Simulation summary

Q: What does HSEsol give for Ba2SrNb2O8 (R-3m) (remark: doubtful: it includes the strain energy of another functional's geometry)?
A: The energy of mixing ΔE<sub>mix</sub> (reference states: Ba<sub>3</sub>Nb<sub>2</sub>O<sub>8</sub> and Sr<sub>3</sub>Nb<sub>2</sub>O<sub>8</sub>, both in space group R-3m) is 16.65 meV/atom.